Formula; System; Method; Remark; Free-surface segregation energy from a substitutional site in bulk Al3Sc (negative if bound) (antisite atom on the Ru fracture surface) [eV]
Sc substituting for Al at the coincidence interface of Al3Sc(111) with Ru(0001); one antisite atom per 0.87 nm², matched at 3:13 surface cells, rotated by 16.1°, Ru strained by 2.7% and 2.7%; r2SCAN meta-GGA; "not checked against measurements; an idealized interface, with no sites tried inside the Ru; the conductor would break within itself first"; -1.11